Computed values

Q: What does MS1 give for tetragonal KCuCl2 in I-42d (-1.5% biaxial strain in the (001) plane)?
A: The energy relative to the unstrained cell is 2.033 meV/atom and the mean in-plane stress, positive in tension is -0.707 GPa.

Task: estimate the r²SCAN result for tetragonal NaRbK2OI2 in I4mm (remark: without LO-TO splitting).
Answer: highest zone-center phonon 353 cm-1

Q: What does OFR2 give for tetragonal AuInSb in P4/nmm?
A: The formation energy is -0.10 eV/atom.

Task: estimate the r²SCAN result for tetragonal VAu4 in I4/mmm.
Answer: lattice constant a 2.853 Å, lattice constant c 20.45 Å, density 16.75 g/cm³, mean distance to the nearest neighbour 2.784 Å, shortest distance from Au to its first shell of neighbours 2.739 Å and longest distance from Au to its first shell of neighbours 2.973 Å

Q: What does MACE-MPA-0 (machine-learned potential) give for RbAg2CuS2 in I4/mmm (on the lattice of RbNa2CuS2) (remark: without LO-TO splitting)?
A: The highest zone-center phonon is 360 cm-1.

Q: What does GGA-PBEsol give for triclinic lithium persulfide in P-1?
A: The volume is 17.2 Å³/atom.

Q: What does PET-OMAD-S (machine-learned potential) give for monoclinic CoAgTe4 in P2/m (at 1 GPa) (remark: without LO-TO splitting)?
A: The highest zone-center phonon is 236 cm-1.

Task: estimate the GGA-PBEsol result for rhombohedral Pb8Si7C in R3m (on the lattice of Sn8Si7C).
Answer: density of states within about 0.4 eV of the Fermi level 0.229 states/eV per atom

Task: estimate the GGA-PBEsol result for trigonal TlSbTeO6 in P312 (-1% biaxial strain in the (0001) plane).
Answer: lowest optical phonon at the zone centre (negative if imaginary) 46.24 cm⁻¹, mean electronic relative permittivity 3.860, long-wavelength refractive index (mean over directions) 1.965 and birefringence (extraordinary less ordinary index) -0.060

Q: What does PET-OMat-S (machine-learned potential) give for LaRuNAs in P4/nmm?
A: The bulk modulus is 139 GPa.

Task: estimate the r2SCAN+rVV10 result for cubic K2TaBiO6 in Fm-3m.
Answer: electron effective mass 0.27 m_e

Task: estimate the HSE result for monoclinic CdHg2ZnS4 in Cm.
Answer: calculated smallest direct gap 1.315 eV